First-principles data

At the HSE06 level, a (0001)-oriented γ-GaSe surface (outermost layer Se, subsurface Ga, from the bulk band edges) shows a conduction band minimum below the vacuum level of 3.65 eV. Experiment gives GaSe (phase not stated) an electron affinity of 3.35 eV.
According to HSE06, a (001)-oriented Zn2SnSiAs4 surface (space group I-42m) (outermost layer a half layer of Zn, subsurface 2 As, from the bulk band edges) has a conduction band minimum below the vacuum level of 3.91 eV.
At the HSE06 level, the (10-1) surface of GaP2O6F (space group C2/c) (ending in PO over GaO4F, from the bulk band edges) shows a conduction band minimum below the vacuum level of 4.37 eV.
According to HSE06, a (110)-oriented MgZnSi2As4 surface (space group I-4) (outermost layer MgSiAs2, subsurface As, from the bulk band edges) has a conduction band minimum below the vacuum level of 3.50 eV.
At the r2SCAN level, a (001)-oriented Na2S2O6·2H2O surface (space group Pnma) (outermost layer 2 H, subsurface O, from the bulk band edges) shows a conduction band minimum below the vacuum level of 1.30 eV.
According to HSE06, a (101)-oriented Cu2MgGeTe4 surface (space group I-42m) (outermost layer a half layer of Mg, subsurface Te, from the bulk band edges) has a conduction band minimum below the vacuum level of 4.64 eV.
According to HSE06, the (20-1) surface of CaGe(PO4)2 (space group C2/c) (ending in half a plane of CaO2 over 2 O, P, GeO2, P, 2 O, CaO2 and 2 O, from the bulk band edges) has a conduction band minimum below the vacuum level of 2.74 eV.
According to r2SCAN, the (11-2) surface of Lu5Ru2O12 (space group C2/m) (ending in O over RuO4, from the bulk band edges) has a conduction band minimum below the vacuum level of 4.87 eV.
At the r²SCAN+U level, the (130) surface of CaV2O4 (space group C2221) (ending in CaO over 2 O, from the bulk band edges) shows a conduction band minimum below the vacuum level of 1.90 eV.
According to r2SCAN, a (001)-oriented SiO2 surface (space group P-1) (outermost layer O, subsurface Si, from the bulk band edges) has a conduction band minimum below the vacuum level of 4.06 eV. In the lab, SiO2 (phase not stated) shows an electron affinity of 0.9 eV.
According to r2SCAN, a (100)-oriented olivine-type Mg2GeS4 surface (outermost layer Mg, subsurface 2 S, from the bulk band edges) has a conduction band minimum below the vacuum level of 4.43 eV.
At the HSE06 level, a (110)-oriented skutterudite IrAs3 surface (outermost layer As, subsurface 2 As, from the bulk band edges) shows a conduction band minimum below the vacuum level of 3.86 eV.
At the r2SCAN level, a (010)-oriented ordered Mg0.25Zn0.75O surface (space group Pmn21) (outermost layer Zn2O2, subsurface MgZnO2, from the bulk band edges) shows a conduction band minimum below the vacuum level of 4.48 eV.
At the r2SCAN level, a (10-2)-oriented ordered Sr0.5Ca0.5O2 surface (space group C2) (outermost layer O, subsurface O and SrCa, from the bulk band edges) shows a conduction band minimum below the vacuum level of 1.60 eV.
According to HSE06, the (101) surface of Ruddlesden-Popper SrLa2Al2O7 (space group I4/mmm) (ending in half a plane of Sr over O, from the bulk band edges) has a conduction band minimum below the vacuum level of 0.12 eV.
According to HSE06, a (10-1)-oriented ordered SnSe0.75S0.25 surface (space group Pm) (outermost layer Sn, subsurface Se and S, from the bulk band edges) has a conduction band minimum below the vacuum level of 4.04 eV.
At the HSE06 level, a (13-3)-oriented HgCd2S3 surface (space group Cc) (outermost layer HgCd2S3, subsurface HgCd2S3, from the bulk band edges) shows a conduction band minimum below the vacuum level of 4.96 eV.
At the r2SCAN level, a (001)-oriented tetragonal LaOCl surface (outermost layer Cl, subsurface La, from the bulk band edges) shows a conduction band minimum below the vacuum level of 2.91 eV.
At the r2SCAN level, a (001)-oriented MgSn2O3 surface (space group Pnma) (outermost layer O, subsurface MgSn, from the bulk band edges) shows a conduction band minimum below the vacuum level of 3.09 eV.
According to HSE06, a (010)-oriented C28H22CuN8O6 surface (space group P-1) (outermost layer H, subsurface O (out of CHO), H, a half layer of H, H, 2 N, C, CH (out of CHO) and O, from the bulk band edges) has a conduction band minimum below the vacuum level of 2.83 eV.
According to HSE06, the (110) surface of Sr2GeSe2S2 (space group Ama2) (ending in Se over S, from the bulk band edges) has a conduction band minimum below the vacuum level of 3.59 eV.
At the HSE06 level, a (101)-oriented beta-BaCu2S2 surface (outermost layer S, subsurface Cu, from the bulk band edges) shows a conduction band minimum below the vacuum level of 3.72 eV.
At the HSE06 level, a (110)-oriented Ca3AsBr3 surface (space group Pm-3m) (outermost layer a half layer of Ca2Br2, subsurface CaAsBr, from the bulk band edges) shows a conduction band minimum below the vacuum level of 1.27 eV.
At the r²SCAN+U level, a (01-12)-oriented Sr3NiNb2O9 surface (space group P-3m1) (outermost layer a half layer of O, subsurface SrNbO, from the bulk band edges) shows a conduction band minimum below the vacuum level of 2.46 eV.